Simulation summary

## Fe3Mn3PSi2 (No. 189)
DFT (PBE) results
E_form: -0.4 eV per atom

## Br5Cs2RbSr (No. 11)
r2SCAN meta-GGA results
E_form: -2.1 eV per atom

## KH2AsO4 (I-42d)
HSE06 hybrid DFT results
E_form: -1.4 eV per atom
expt.: formation enthalpy = -271.2 kcal/mol (298 K)

## Rh4ScSi2 (No. 136)
DFT (PBE) results
E_form: -0.8 eV per atom